Computed values

| Compound | Space group | System | Method | Remark | Result |
|---|---|---|---|---|---|
| Si,C-codoped wurtzite Al0.67Sc0.33N with 2.08% of the cation sites occupied by Si and 2.08% of the anion sites by C | - | no applied stress, one quasirandom Al31Sc16SiCN47 supercell, single-domain homogeneous reversal by way of the h-BN-type structure | LDA | not checked against measurements | switching barrier 55.0 meV per formula unit; energy of the reversed state relative to the start, with the dopants left in place 1.2 meV per formula unit; spontaneous polarization (half the charge switched along c) 107.9 μC/cm² |
| surface obtained by adding 9.1 O atoms per nm² to bare Cu(111) | - | recoil ejection of CuO from the surface, collective kick of the CuO unit (shared ligands in) along the surface normal, outward, 6 Cu–Cu, 1 Cu–O and 2 O–Cu bonds to the surface, Cu at −0.75 Å relative to the highest atom, 0.66 nm² cell, 0 K | r²SCAN | - | mean length of its Cu-Cu bonds to the surface (before the kick) 2.73 Å; length of its Cu-O bond to the surface (before the kick) 1.83 Å; mean length of its O-Cu bonds to the surface (before the kick) 1.83 Å; Cu-O bond length within the group (before the kick) 1.81 Å; total Bader charge of the group (before the kick) -0.42 e; Bader charge of the kicked Cu (before the kick) 0.62 e |
| SiC | P63mc | interstitial Li at the Si core of the basal 30° Shockley partial, 4H polytype, Burgers vector 1/3⟨1-100⟩, line along ⟨11-20⟩, glide plane (0001), core structure: glide set, with its core atoms paired along the line, one defect per 12.3 Å of line | HSE06 on r2SCAN geometries | the same calculation in r2SCAN missed its lab check in Si | binding energy to the dislocation (positive if they attract, Fermi level 0.72 eV above the valence band) 0.84 eV; binding energy to the dislocation (positive if they attract, Fermi level 2.96 eV above the valence band) 0.84 eV |
| the reaction CH3OH* → CH3O* + H* on Mo(321) precovered with 1.2 PhEt per nm² | - | 1.67 nm² cell, PhEt: ethylbenzene | r2SCAN+rVV10//rev-vdW-DF2 | the same calculation in rev-vdW-DF2 missed its lab check on clean surfaces' barriers | activation barrier from the adsorbed reactant 0.28 eV; reverse activation barrier from the separately adsorbed products 2.32 eV |